Simulation summary

Q: What does GLLB-SC give for ZnSiN2(11-20) surface in P3m1, #156 (9.1 Å thick)?
A: The calculated smallest direct gap is 2.640 eV.

Task: estimate the PET-OMat-S+D3(BJ) (machine-learned potential) result for Bi substituting for S in HfSSe in P3m1 (under +1.5% of biaxial strain in the (0001) plane, 1 in 9).
Answer: substitution energy 3.52 eV

Task: estimate the PET-OMAD-S (machine-learned potential) result for Ga4In2P2SbAs3 in P1, #1.
Answer: bulk modulus 61 GPa

Task: estimate the PBE result for the (110) surface of rock-salt PbSe in Fm-3m (4.4 Å film).
Answer: mean distance to the nearest neighbour 2.851 Å, distance between the film's outermost nuclei 1.952 Å and shortest distance between two atoms 2.851 Å

Task: estimate the PBE+D4 result for I substituting for Se (next to 3 Ga) in InGaSe2 in R3m (under +2% of biaxial strain in the (0001) plane (on the ordered crystal's own axes), 1 in 14) (remark: doubtful: it includes the strain energy of another functional's geometry).
Answer: substitution energy 0.82 eV

Q: What does rev-vdW-DF2 give for ordered SnS1.5Te0.5 in Ima2, #46?
A: The density of states within about 0.4 eV of the Fermi level is 0.213 states/eV per atom.

Q: What does PBEsol give for TiKS2(11-20) surface in R-3m, #166 (3.7 Å thick)?
A: The largest spin moment on one atom is 0.837 μB.

Q: What does PBE give for a neutral Ti vacancy in C54 TiSi2 in Fddd (36-atom cell)?
A: The density of states within about 0.4 eV of the Fermi level is 0.416 states/eV per atom.

Q: What does vdW-DF-cx give for an ultrathin sheet of ordered W0.5Mo0.5S2 in Cm, #8 (2-layer) (remark: doubtful)?
A: The ionization energy is 5.40 eV.

Q: What does PET-OMAD-S (machine-learned potential) give for ordered InAs0.125P0.375Sb0.5 in P3m1, #156?
A: The volume is 30.2 Å³ per atom.

Task: estimate the revPBE result for V(F)[0] in ReO3-type AlF3 (cell size N_atoms = 32) (remark: doubtful).
Answer: net spin moment of the cell 1 μB

Task: estimate the SCAN result for Mg3As2 in Pn-3m.
Answer: formation energy -0.57 eV per atom
Experiment gives Mg3As2 (phase not stated) a formation enthalpy of -0.7701 eV/atom (298 K).

Q: What does WC give for rock salt BaO?
A: The calculated band gap is 1.95 eV.
Measurements on it find a band gap of 3.98 eV (NaCl structure, 2 K, direct, at X).

Q: What does r2SCAN give for the (100) surface of PtCu3 in P2/m (12.6 Å film)?
A: The work function is 4.89 eV.

Task: estimate the PBEsol result for the (11-20) surface of In2AsSb in P3m1 (8.9 Å film).
Answer: electron affinity 3.95 eV

Task: estimate the r2SCAN result for CaCrF4 in I4/mcm.
Answer: lattice constant a 5.428 Å and lattice constant c 10.60 Å
In experiments on it, a = 5.45, c = 10.62 Å (KBrF4 type).